DFT results

Within rMS-RPBEl, the (110) surface of FeNiCu2 (P4mm) (7.1 Å film) is found to have a vacuum work function of 4.41 eV.
Within PBEsol, a (110) surface slab of Ga2PdRu (about 9 Å thick, with In for the outermost Ga) is found to have a vacuum work function of 4.41 eV.
Within r2SCAN, the Pt3Rh(111) surface (Pm-3m) (6.7 Å film) is found to have a vacuum work function of 5.63 eV.
the GaCu2Ni3(010) surface (Cmmm) (10.9 Å film) was studied in r2SCAN, where its vacuum work function equals 4.73 eV.
Within r2SCAN, the Ga3ZnSc3Ge2(10-10) surface (P-62m) (11.8 Å film) is found to have a vacuum work function of 3.40 eV.
Within WC, a (010) surface slab of CuHf2Ge (about 8 Å thick (on the ordered crystal's own axes)) is found to have a vacuum work function of 3.79 eV.
Within r2SCAN+SOC, the BiPdCa(100) surface (Pnma) (7.4 Å film) is found to have a vacuum work function of 3.86 eV.
A nanosheet of AgSb2Te4 (R-3m) (1 layer) was studied in PBEsol+D3(BJ), where its vacuum work function equals 4.82 eV.
the YGeBi(001) surface (Cmcm) (8.3 Å film) was studied in r2SCAN, where its vacuum work function equals 3.70 eV.
Ta substituting for Nb in a sheet of NbAsSe5 (1 in 4) was studied in PBEsol (remark: doubtful: the k-mesh, or the interpolation on it, may be too coarse), where its vacuum work function equals 4.76 eV.
Within PBEsol, the PdZr6Se2(10-10) surface (P-62m) (6.4 Å film) is found to have a vacuum work function of 3.63 eV.
A nanosheet of BiZnMg was studied in r2SCAN (remark: doubtful), where its vacuum work function equals 3.96 eV.